Simulation summary

Formula; Symmetry; System; Method; Remark; Result
antifluorite Li2S; No. 225; -; r2SCAN; -; "G_VRH 34.55 GPa; Hill-averaged Young's modulus 81.22 GPa; elastic stiffness c11 86.47 GPa; elastic stiffness c12 19.30 GPa; elastic stiffness c44 35.21 GPa"
FePtO3; No. 148; -; MACE-MPA-0 (machine-learned potential); not the ground state; "G_VRH 45.19 GPa; Hill-averaged Young's modulus 124.5 GPa; Poisson's ratio (Hill) 0.377; longitudinal wave speed c_L in a polycrystal 5.166 km/s; v_t (polycrystal) 2.296 km/s; elastic-constant Debye temperature T_D 340.9 K"
Sn2SeTe; No. 8; -; rev-vdW-DF2; -; "G_VRH 16.81 GPa; Hill-averaged Young's modulus 42.12 GPa; Poisson's ratio (Hill) 0.252; longitudinal wave speed c_L in a polycrystal 2.870 km/s; v_t (polycrystal) 1.652 km/s"
Fe3Pb; No. 194; -; SevenNet-0 (machine-learned potential); -; "G_VRH 16.98 GPa; Hill-averaged Young's modulus 46.48 GPa; elastic stiffness c11 76.50 GPa; elastic stiffness c12 58.40 GPa; elastic stiffness c13 46.14 GPa; elastic stiffness c33 76.43 GPa"
Mg4ScAlO7; No. 194; -; SevenNet-0 (machine-learned potential); -; "G_VRH 56.81 GPa; Hill-averaged Young's modulus 149.4 GPa; elastic stiffness c11 215.6 GPa; elastic stiffness c12 108.2 GPa; elastic stiffness c13 81.84 GPa; elastic stiffness c33 237.1 GPa"
TiCuGa2; Cmcm; on the lattice of ScCuGa2; PET-MAD-S 1.6 (machine-learned potential); -; "G_VRH 42.02 GPa; Hill-averaged Young's modulus 108.9 GPa; Poisson's ratio (Hill) 0.296; longitudinal wave speed c_L in a polycrystal 4.706 km/s; v_t (polycrystal) 2.532 km/s; elastic-constant Debye temperature T_D 334.8 K"
NbZrInC; No. 164; -; SevenNet-l3i5 (machine-learned potential); -; "G_VRH 53.93 GPa; Hill-averaged Young's modulus 141.2 GPa; elastic stiffness c11 194.3 GPa; elastic stiffness c12 81.67 GPa; elastic stiffness c13 87.33 GPa; elastic stiffness c33 211.6 GPa"
Sc4GaSeS2; No. 10; -; SevenNet-l3i5 (machine-learned potential); -; "G_VRH 37.62 GPa; Hill-averaged Young's modulus 98.93 GPa; Poisson's ratio (Hill) 0.315; longitudinal wave speed c_L in a polycrystal 5.788 km/s; v_t (polycrystal) 3.009 km/s; elastic-constant Debye temperature T_D 371.7 K"
Co2Pd5Ni5; No. 12; -; SevenNet-0 (machine-learned potential); -; "G_VRH 49.56 GPa; Hill-averaged Young's modulus 136.7 GPa; Poisson's ratio (Hill) 0.379; longitudinal wave speed c_L in a polycrystal 5.037 km/s; v_t (polycrystal) 2.220 km/s; elastic-constant Debye temperature T_D 317.4 K"
In5B3As5Sb3; R3m; -; PET-OMAD-S (machine-learned potential); -; "G_VRH 14.10 GPa; Hill-averaged Young's modulus 38.96 GPa; elastic stiffness c11 58.51 GPa; elastic stiffness c12 41.96 GPa; elastic stiffness c13 51.54 GPa; elastic stiffness c33 130.2 GPa"
C6H5IN2; No. 2; -; r2SCAN+D3(BJ); -; "G_VRH 3.84 GPa; Hill-averaged Young's modulus 9.80 GPa; Poisson's ratio (Hill) 0.275"
Ta2VWC3; No. 8; -; PET-OMat-S (machine-learned potential); -; "G_VRH 159.5 GPa; Hill-averaged Young's modulus 398.3 GPa; Poisson's ratio (Hill) 0.248; longitudinal wave speed c_L in a polycrystal 6.096 km/s; v_t (polycrystal) 3.528 km/s; elastic-constant Debye temperature T_D 513.4 K"
Ne; No. 194; at 1.5 GPa; r2SCAN+D3(BJ); -; "G_VRH 5.72 GPa; Hill-averaged Young's modulus 15.03 GPa; elastic stiffness c11 21.75 GPa; elastic stiffness c12 10.96 GPa; elastic stiffness c13 7.81 GPa"
Mn2Se3; No. 11; -; MACE-MPA-0 (machine-learned potential); -; "G_VRH 19.13 GPa; Hill-averaged Young's modulus 48.72 GPa; Poisson's ratio (Hill) 0.274; longitudinal wave speed c_L in a polycrystal 3.352 km/s; v_t (polycrystal) 1.872 km/s; elastic-constant Debye temperature T_D 224.5 K"
Ga5NAs3Bi; No. 160; -; PET-OMat-S (machine-learned potential); -; "G_VRH 16.22 GPa; Hill-averaged Young's modulus 44.28 GPa; elastic stiffness c11 68.48 GPa; elastic stiffness c12 51.24 GPa; elastic stiffness c13 37.16 GPa; elastic stiffness c33 107.8 GPa"
CaYCo2Ga; Imm2; -; MACE-MPA-0 (machine-learned potential); -; "G_VRH 34.19 GPa; Hill-averaged Young's modulus 89.20 GPa; Poisson's ratio (Hill) 0.304; longitudinal wave speed c_L in a polycrystal 4.654 km/s; v_t (polycrystal) 2.468 km/s; elastic-constant Debye temperature T_D 309.2 K"
vacancy-ordered double perovskite Cs2PtBr6; -; -; PBEsol+U; -; "G_VRH 6.51 GPa; Hill-averaged Young's modulus 16.33 GPa; elastic stiffness c11 17.56 GPa; elastic stiffness c12 7.85 GPa; elastic stiffness c44 7.92 GPa"
Ru3Zn2Sn; P-3m1; -; PET-OMat-S (machine-learned potential); -; "G_VRH 66.75 GPa; Hill-averaged Young's modulus 177.8 GPa; elastic stiffness c11 293.8 GPa; elastic stiffness c12 128.8 GPa; elastic stiffness c13 108.8 GPa; elastic stiffness c33 309.4 GPa"
Ba5CuZn4; No. 123; -; PET-MAD-S 1.6 (machine-learned potential); -; "G_VRH 14.64 GPa; Hill-averaged Young's modulus 36.52 GPa; elastic stiffness c11 41.25 GPa; elastic stiffness c12 15.51 GPa; elastic stiffness c13 15.32 GPa; elastic stiffness c33 42.31 GPa"
Cu3AgO4; Cmmm; -; MACE-MPA-0 (machine-learned potential); -; "G_VRH 20.28 GPa; Hill-averaged Young's modulus 57.59 GPa; maximum zone-centre vibrational frequency of the computational cell 539.8 cm⁻¹; relative energy vs. Fmmm ordering 16.66 meV per atom; Poisson's ratio (Hill) 0.420; longitudinal wave speed c_L in a polycrystal 4.855 km/s"
CuGa2AsSe2; No. 119; -; PET-MAD-S 1.6 (machine-learned potential); -; "G_VRH 31.85 GPa; Hill-averaged Young's modulus 81.80 GPa; elastic stiffness c11 112.6 GPa; elastic stiffness c12 26.58 GPa; elastic stiffness c13 49.38 GPa; elastic stiffness c33 92.25 GPa"
TaRuCo2; I4/mmm; -; PET-OMat-S (machine-learned potential); -; "G_VRH 120.8 GPa; Hill-averaged Young's modulus 308.6 GPa; elastic stiffness c11 348.9 GPa; elastic stiffness c12 204.7 GPa; elastic stiffness c13 162.5 GPa; elastic stiffness c33 331.6 GPa"
Au3SiTe4; No. 121; -; PET-OMat-S (machine-learned potential); -; "G_VRH 15.16 GPa; Hill-averaged Young's modulus 41.41 GPa; elastic stiffness c11 64.38 GPa; elastic stiffness c12 45.46 GPa; elastic stiffness c13 45.33 GPa; elastic stiffness c33 63.45 GPa"
AuCoS2; No. 194; -; MACE-MPA-0 (machine-learned potential); -; "G_VRH 30.13 GPa; Hill-averaged Young's modulus 81.47 GPa; elastic stiffness c11 108.2 GPa; elastic stiffness c12 50.80 GPa; elastic stiffness c13 83.58 GPa; elastic stiffness c33 284.2 GPa"
In3AlP2Sb2; No. 156; -; PET-OMAD-S (machine-learned potential); -; "G_VRH 20.71 GPa; Hill-averaged Young's modulus 54.93 GPa; elastic stiffness c11 76.50 GPa; elastic stiffness c12 40.17 GPa; elastic stiffness c13 34.10 GPa; elastic stiffness c33 106.6 GPa"
Ba3Cu2O5; No. 71; -; CHGNet 0.3.0 (machine-learned potential); -; "G_VRH 36.19 GPa; Hill-averaged Young's modulus 95.33 GPa; Poisson's ratio (Hill) 0.317; longitudinal wave speed c_L in a polycrystal 4.698 km/s; v_t (polycrystal) 2.431 km/s; elastic-constant Debye temperature T_D 316.4 K"
HfZr5N5; C2/m; -; PET-OMAD-S (machine-learned potential); -; "G_VRH 110.2 GPa; Hill-averaged Young's modulus 281.9 GPa; Poisson's ratio (Hill) 0.279; longitudinal wave speed c_L in a polycrystal 6.578 km/s; v_t (polycrystal) 3.640 km/s; elastic-constant Debye temperature T_D 516.2 K"
WCo7; Fm-3m; -; PET-OMat-S (machine-learned potential); -; "G_VRH 104.2 GPa; Hill-averaged Young's modulus 263.7 GPa; elastic stiffness c11 262.8 GPa; elastic stiffness c12 148.7 GPa; elastic stiffness c44 155.9 GPa; Poisson's ratio (Hill) 0.265"
NbCo6Ti5; Cmmm; -; r2SCAN; doubtful; "G_VRH 77.28 GPa; Hill-averaged Young's modulus 200.9 GPa; Poisson's ratio (Hill) 0.299; longitudinal wave speed c_L in a polycrystal 6.208 km/s; v_t (polycrystal) 3.322 km/s; elastic-constant Debye temperature T_D 463.3 K"
W4GaTe4Se4; No. 216; -; SevenNet-0 (machine-learned potential); -; "G_VRH 17.38 GPa; Hill-averaged Young's modulus 48.47 GPa; elastic stiffness c11 95.29 GPa; elastic stiffness c12 67.38 GPa; elastic stiffness c44 20.12 GPa; Poisson's ratio (Hill) 0.395"
NiPd3; Cmmm; -; EAM (force field); -; "G_VRH 52.86 GPa; Hill-averaged Young's modulus 144.7 GPa; Poisson's ratio (Hill) 0.369; longitudinal wave speed c_L in a polycrystal 4.768 km/s; v_t (polycrystal) 2.174 km/s; elastic-constant Debye temperature T_D 302.5 K"
La2PdZnO6; No. 148; -; PBEsol; -; "G_VRH 51.72 GPa; Hill-averaged Young's modulus 140.7 GPa; elastic stiffness c11 255.5 GPa; elastic stiffness c12 145.6 GPa; elastic stiffness c13 119.3 GPa"